DFT (r2SCAN) run on monoclinic HfO2, space group P21/c, with La on 12.5% and Mo on 6.25% of cation sites, stress-free, one quasi-random Hf26La4Mo2O64 cell (remark: not checked against measurements; the monoclinic phase is strongly distorted) finished: energy relative to the polar orthorhombic Pca2_1 phase = -38.9 meV per formula unit
r²SCAN+rVV10 run on HfO2 with the monoclinic P21/c structure, Y acceptors on 18.8% of the cation sublattice, O-site vacancies (4.69%) providing charge compensation, stress-free, one quasi-random Hf26Y6O61 cell (remark: not checked against measurements; the polar phase is strongly distorted) finished: energy relative to the polar orthorhombic Pca2_1 phase = 0.6 meV per formula unit
r²SCAN+rVV10 run on antipolar orthorhombic (Pbca) ZrO2 with Ni on 3.12% of the cation sites and compensating vacancies on 1.56% of the O sites, stress-free, one quasi-random Zr31NiO63 cell (remark: not checked against measurements) finished: energy relative to the polar orthorhombic Pca2_1 phase = -5.6 meV per formula unit
r²SCAN+rVV10 run on tetragonal (P42/nmc) ZrO2 with B on 12.5% of the cation sites and compensating vacancies on 3.12% of the O sites, stress-free, one quasi-random Zr28B4O62 cell (remark: this method missed its lab check; the polar phase is strongly distorted; the tetragonal cell is distorted, and is tetragonal only on average) finished: energy relative to the polar orthorhombic Pca2_1 phase = 50.9 meV per formula unit
DFT (LDA) run on orthorhombic antipolar ZrO2 (space group No. 61, Pbca) containing boron on 6.25% of its cation sites and charge-balancing oxygen vacancies on 1.56% of its O sites, stress-free, one quasi-random Zr30B2O63 cell (remark: not checked against measurements) finished: energy relative to the polar orthorhombic Pca2_1 phase = -3.9 meV per formula unit
DFT (LDA) run on antipolar orthorhombic (Pbca) ZrO2 with Y on 6.25% of the cation sites and Ta on 6.25% of the cation sites, stress-free, one quasi-random Zr28Y2Ta2O64 cell (remark: not checked against measurements) finished: energy relative to the polar orthorhombic Pca2_1 phase = -13.7 meV per formula unit
HSE06 on r²SCAN+rVV10 geometries run on antipolar o-HfO2 (Pbca) doped with 6.25 cat.% Al and with F on 3.12% of the anion sites, stress-free, one quasi-random Hf30Al2O62F2 cell (remark: not checked against measurements) finished: energy relative to the polar orthorhombic Pca2_1 phase = 7.2 meV per formula unit
HSE06 on r²SCAN+rVV10 geometries run on t-Hf0.5Zr0.5O2 (space group P42/nmc) co-doped with 6.25% Y and 6.25% Sc on cation sites plus 3.12% compensating V_O per O site, stress-free, one quasi-random Hf14Zr14Y2Sc2O62 cell (remark: the same calculation in r2SCAN+rVV10 missed its lab check; the polar phase is strongly distorted) finished: energy relative to the polar orthorhombic Pca2_1 phase = 0.8 meV per formula unit